Computed values

With DFT (r2SCAN), we obtain for V2CP MAX phase (P63/mmc) an absorption of a small sphere in water (400 to 700 nm) of 14 μm²/μm³ and an absorption of a small sphere in water (700 to 1350 nm) of 4.7 μm²/μm³.
With DFT (r2SCAN), we obtain for LaIr2As2 (P4/nmm) an absorption of a small sphere in water (400 to 700 nm) of 14 μm²/μm³ and an absorption of a small sphere in water (700 to 1350 nm) of 6.1 μm²/μm³.
Calculations on RhPdGa2 (C2/m) with DFT (r2SCAN) yield an absorption of a small sphere in water (400 to 700 nm) of 18 μm²/μm³ and an absorption of a small sphere in water (700 to 1350 nm) of 6.4 μm²/μm³.
With DFT (r2SCAN), we obtain for MgRuPtGa (F-43m) an absorption of a small sphere in water (400 to 700 nm) of 19 μm²/μm³ and an absorption of a small sphere in water (700 to 1350 nm) of 8.1 μm²/μm³.